Crystal; Symmetry; System; Theory; Remark; Result
zircon (ZrSiO4); -; Al on the Si site neighboring N on the O site (Al_Si–N_O); DFT-r2SCAN; Al_Si–N_O(+4) has rearranged away from the named sites; transition level (3+/4+) above Ev 0.41 eV
alpha-aluminum oxide; -; F on the O site neighboring Ge on the Al site (F_O–Ge_Al); PBE0; -; transition level (0/2+) above Ev 4.99 eV
Sr2V2O7; C2/m; Mo on V's site; DFT-HSE06; -; "donor level (0/+) above Ev 3.84 eV; donor level (0/+) below Ec 1.05 eV"
orthorhombic InAsS3; Pnma; Se on the As site (Se_As); DD-RSH-CAM; -; "donor level (0/+) above Ev 0.90 eV; donor level (0/+) below Ec 0.98 eV; acceptor level (-/0) above Ev 1.03 eV; acceptor level (-/0) below Ec 0.85 eV"
triclinic Li4WO5; P-1; vanadium on the Li site, site 2i at 0.07 0.19 0.7; r2SCAN with HSE06 band edges; further charges may be stable; "transition level (3+/4+) above Ev 2.14 eV; transition level (3+/4+) below Ec 2.92 eV; triple donor level (2+/3+) above Ev 2.49 eV; triple donor level (2+/3+) below Ec 2.57 eV; double donor level (+/2+) above Ev 3.40 eV; double donor level (+/2+) below Ec 1.66 eV"
Si5O(PO4)6; R-3; interstitial Si; DFT-HSE06; -; "transition level (2+/4+) above Ev 0.44 eV; transition level (2+/4+) below Ec 7.41 eV; transition level (0/2+) above Ev 4.05 eV; transition level (0/2+) below Ec 3.80 eV; acceptor level (-/0) above Ev 6.03 eV; acceptor level (-/0) below Ec 1.81 eV"
tetragonal CsBa2Ta3O10; P4/mmm; Dy on the Ba site (Dy_Ba); DFT-HSE06; 4f levels left out; "donor level (0/+) above Ev 3.38 eV; donor level (0/+) below Ec 0.00 eV"
rhombohedral hafnium disulfide; R-3m; Ta on the Hf site (Ta_Hf); DFT-HSE06; further charges may be stable; "donor level (0/+) above Ev 1.45 eV; donor level (0/+) below Ec 0.33 eV"